Calculated properties

| compound | symmetry | case | functional | remark | calculated electronic band gap [eV] |
|---|---|---|---|---|---|
| perovskite KZnF3 | Pm-3m | at 15 GPa | HSE06 | - | 6.76 |
| orthorhombic BeHgMnTe₃ | Imm2, No. 44 | - | revPBE0 | not the ground state | 2.04 |